{"compound": "clean (100) surface of silicon with p(2×2) ordering of buckled dimers", "system": "Cl atom (in C2H6ClSi; bonded to Si) of reacted SiMe2Cl2 (split into C2H6ClSi (on Si) and Cl (on Si)), 0.85 nm⁻² coverage", "method": "r²SCAN ΔSCF on r²SCAN+rVV10 geometries", "remark": "its lab check passed, but had no case like this; other products may be lower", "core-level Cl 2p3/2 binding energy (from the vacuum level of the adsorbate-free surface, calibrated to one measured line) [eV]": 204.42}